Simulation summary

| compound | symmetry | system | lab value | theory | remark | result |
|---|---|---|---|---|---|---|
| β-Si3N4(0001) with mixed NH2 (6.0 per nm²) and NH (6.0 per nm²) termination | - | reaction N-Hf(NH2)(NEtMe)2* + NH3 → N-Hf(NH2)2(NEtMe)* + HNEtMe (co-reactant's ligand exchange; following N-H* + Hf(NEtMe)4 → N-Hf(NEtMe)3* + HNEtMe and then N-Hf(NEtMe)3* + NH3 → N-Hf(NH2)(NEtMe)2* + HNEtMe; the grafted Hf is bonded to one NH and one NH2 of the surface), 1.50 nm² cell | - | r2SCAN+rVV10 | this method missed its lab check on barriers | Ea from the adsorbed state 0.87 eV; apparent activation energy (TS relative to the separated reactants) 0.27 eV; reverse reaction barrier relative to the adsorbed product state 0.41 eV; energetic span δE, max(Ej − Ei) with state j after state i, desorption included 1.04 eV |
| rupture of the silicon-silicon bond of SiH2-SiH2 by the aqueous HF2⁻ anion in the SiH2(SiH2)4 ring used to model amorphous silicon | - | 3 further explicit waters, etchant at 1 mol/L, associative path | - | r2SCAN-D4/SMD//B3LYP-D4 | this method missed its lab check; the change with temperature is unreliable; rough, as its top isn't a saddle | decadic logarithm of the Eyring–Polanyi rate per bond in s⁻¹ at 80 °C with etchant at 1 mol dm⁻³ -0.8 |
| W5Si3 | I4/mcm | jump of one host W atom into a neighboring W vacancy, 3.02 Å jump with fractional vector 0.08, 0.28, -0.25, from the 16k W site to the 4b W site | - | DFT (r2SCAN) | not checked against measurements | migration barrier 3.95 eV; saddle-point energy relative to the final state of the forward jump 3.19 eV |
| Ta4N5 | I4/m | interstitial cobalt | - | DFT (r2SCAN) | not checked against measurements | solution energy of Co relative to bulk Co 1.78 eV |
| In-Ga-Zn oxide (amorphous, 2:2:1 metal atomic ratio) | - | O atom (neighbours In at 2.08 Å (which has 5 O), In at 2.13 Å (5 O), In at 2.13 Å (6 O)), defect-free, quenched sample 1, 1 eV broadening, energy scale calibrated to ZnO's measured peak | - | r2SCAN with half a core hole | not checked against measurements; a learned potential made the glass | O K-edge XAS peak cross-section (1st of 2 peaks) 1.00 Mb; O K-edge absorption cross section at the 2nd of 2 peaks 0.79 Mb |
| atomic O adsorbed on α-cristobalite SiO2(101) with 4.9 Si-CH3 per nm² | - | coverage 0.61 per nm², reacted: CH3O (with CH3 from the surface, on Si) | - | rev-vdW-DF2//r2SCAN+rVV10 | not checked against measurements; other products may be lower | reactive adsorption energy relative to the gas-phase molecule (negative = exothermic) -5.58 eV |
| Si(100)-(2×1) slab fully F-capped at the dimers, one F per dimer atom | - | etch step (*Si)2(*SiF)Si• + CHF3(g) → (*Si)2(*SiF)SiF + CHF2(g) (the dangling bond taking F from CHF3), 1.18 nm² cell | - | r2SCAN+rVV10 | - | ZPVE correction to the adsorption energy before reaction 0.02 eV; zero-point energy correction to the reaction energy, from separated reactants to separated products -0.09 eV |
| Si3Ge (P-4m2) with As on 6.25% of the Ge sites (7.5×10²⁰ cm⁻³) | - | ordered alloy, periodic array of neutral dopants, at the undoped r2SCAN lattice, no spin-orbit coupling | - | DFT (r2SCAN) | not checked against measurements | EF − EC (rigid-band approximation, undoped host at the same electron concentration) 0.403 eV; DOS at the Fermi level in the rigid-band approximation (undoped host, same electron density) 4.2e+21 per eV per cm³ |
| Mo | Im-3m | (701) surface, unreconstructed, vicinal to (100) | Mo (bcc, Im-3m): mean surface energy 2.2 J/m² | LDA on rescaled PBEsol geometries | not checked against measurements | specific surface energy 3.69 J m⁻² |
| otherwise clean germanium (001)-(2×1) surface | - | reaction Cl* + H* → HCl(g) (recombinative desorption) at the two atoms of one dimer (Ge-Cl and Ge-H), 2.56 nm² cell | - | HSE06-D3(BJ)//r2SCAN+rVV10 | r2SCAN+rVV10 missed its lab check on barriers | E_act 1.63 eV; reverse reaction barrier relative to the adsorbed product state 0.05 eV; energetic span δE, max(Ej − Ei) with state j after state i, desorption included 1.90 eV |
| reaction SeO(OH)2(g) → Se(OH)2(g) + O(g) | - | - | - | PBE0-D3(BJ)//ωB97X-D3(BJ) | not checked against measurements | BDE(0 K) 4.06 eV |
| freestanding Hf0.5Zr0.5O2 membrane with (101) faces and 3 cation layers, derived from the polar oIII polymorph (Pca2_1) | - | polar axis c, Hf and Zr in alternate planes, bare, faces named by its polarization as cut | - | r2SCAN+rVV10 | not checked against measurements; the film left that phase as it relaxed, and what it became depends on the search | slab energy in excess of the bulk crystal divided by the total area of both surfaces 1.891 J m⁻²; ΔE vs. bulk monoclinic (P21/c) 1486.5 meV per cation; vacuum-level shift on going from the negatively to the positively polarised face 0.07 eV |
| gas-phase dissociation GeH2(thf) → GeH(thf) + H | - | thf: tetrahydrofuran | - | PBE0-D3(BJ)//ωB97X-D3(BJ) | not checked against measurements | BDE(0 K) 2.89 eV |
| gaseous Al(CH3CH(CH2)CH3)2Cl | - | 10 Pa in 100 Pa of N2 | - | unimolecular rate theory on ωB97M-V//PBE0-D3(BJ) | this method missed its lab check on main-group rates | decadic logarithm of the overall unimolecular decomposition rate by single-step reactions, in s⁻¹, at 100 °C -3.5; decadic logarithm of the overall unimolecular decomposition rate by single-step reactions, in s⁻¹, at 200 °C 0.0; decadic logarithm of the overall unimolecular decomposition rate by single-step reactions, in s⁻¹, at 300 °C 2.3; decadic logarithm of the overall unimolecular decomposition rate by single-step reactions, in s⁻¹, at 400 °C 3.9; temperature needed for one-step unimolecular decomposition at a total rate of 0.01 s⁻¹ 135 °C |
| gaseous OsI4 | - | name: osmium tetraiodide | - | ωB97M-V without VV10//ωB97X-D3(BJ) | not checked against measurements | orientationally averaged static electronic polarizability 29.8 Å³ |
| gaseous SiI(NMe2)3 | - | name: tris(dimethylamino)iodosilane | - | r2SCAN-D4//ωB97X-D3(BJ) | not checked against measurements | VIE 7.46 eV; adiabatic ionization energy (AIE) 7.14 eV |